Calculated properties

Task: estimate the the study of a defect (r²SCAN, along one configuration coordinate) result for Pd on Ag's site in K3Na2Ag3Sn4O12 in C2/m.
Answer: full width at half height of the defect luminescence band at 300 K 0.37 eV and HR factor of the defect 4.6

Task: estimate the r²SCAN result for Mn₂Cu₂In₃(101) surface in #62.
Answer: surface energy σ 1.0 J/m^2

Task: estimate the r²SCAN result for MgIr2Sn2 in P-3m1.
Answer: theoretical bandgap 0.0 eV

Q: What does r²SCAN give for Mn₈Co₆Si₄Bi₅ in #65?
A: The rigidity modulus is 35 GPa and the Young's modulus E is 90 GPa.

Q: What does r²SCAN give for the (101) surface of ZrWSi in Pnma?
A: The surface energy σ is 2.4 J/m^2.

Task: estimate the r²SCAN result for Ni₄Zn₃Ge(321) surface in #229 (treated as non-magnetic).
Answer: surface energy σ 1.6 J/m^2

Task: estimate the r²SCAN+rVV10 result for ordered Hg₀.₅Cd₀.₅In₂Se₄ in #216.
Answer: bulk modulus K 63 GPa

Q: What does r²SCAN give for CrNi₂ in #12?
A: The ΔHf is 0.1 eV atom⁻¹.

Task: estimate the r²SCAN result for Ag₂MgSn₃Se₂S₆ in #166.
Answer: rigidity modulus 25 GPa and Young's modulus E 67 GPa

Task: estimate the r²SCAN result for RbBaZrNbO₆ in #131.
Answer: rigidity modulus 110 GPa and Young's modulus E 272 GPa

Q: What does r²SCAN give for YAl₂N₃ in #36?
A: The bulk modulus K is 176 GPa.

Q: What does r²SCAN+U with 4 eV on Ti give for Ni₂TiSi₂O₈ in #4 (element: O, u: Ti 4)?
A: The surface V_O formation energy is 2.89 eV.

Task: estimate the r²SCAN result for TiCuSn in #186.
Answer: rigidity modulus 56 GPa and Young's modulus E 142 GPa

Task: estimate the r²SCAN+rVV10 result for KBa2Ge3SbSe in C2/m.
Answer: density 4.77 g cm⁻³, ΔE vs. competing phases 46 meV/atom and cohesive energy (E_coh) 3.83 eV atom⁻¹

Task: estimate the r²SCAN+rVV10 result for wurtzite CdS in P63mc.
Answer: ΔHf -0.8 eV atom⁻¹
Measurements on CdS (P63mc) find a formation enthalpy of -161.92 kJ/mol (298 K).

Task: estimate the r²SCAN+U result for Ba₄Mn₄MoO₃(PO₄)(P₂O₇)₃ in #1 (remark: the magnetic order is undecided).
Answer: μ_0M_s 0.18 T and min(E_non-FM) − EFM -12 meV per magnetic atom

Task: estimate the r²SCAN result for ordered Ga₀.₅Al₀.₅Sb in #115.
Answer: rigidity modulus 33 GPa and Young's modulus E 83 GPa

Q: What does the study of adsorption in HSE06 (starting from r²SCAN's structures) give for the (010) surface of SmNbO4 in C2/c?
A: The adsorption energy E_ads of OH calculated with the HSE06 hybrid functional is 2.28 eV.

Task: estimate the r²SCAN result for the (11-20) surface of Zr3Nb2Ga3C in P63/mcm.
Answer: surface energy σ 2.0 J/m^2

Task: estimate the r²SCAN result for Pb3Ir3O11 in Pn-3 (no spin).
Answer: theoretical bandgap 0.0 eV

Q: What does r²SCAN give for CaF₂ in #62?
A: The bulk modulus K is 85 GPa.
As measured, CaF2 (Pnma) has a bulk modulus of 74.5 GPa (PbCl2 type).

Task: estimate the r²SCAN result for Tb₄Zr₂N₅ in #164.
Answer: density 8.75 g cm⁻³, ΔE vs. competing phases 73 meV/atom and Fermi-level density of states 0.34 per eV per atom

Task: estimate the r²SCAN result for AgPd7O12 in P2/m.
Answer: bulk modulus K 176 GPa

Task: estimate the r²SCAN result for K₂NaSbO₄ in #13.
Answer: mean atomic volume 14 Å3/atom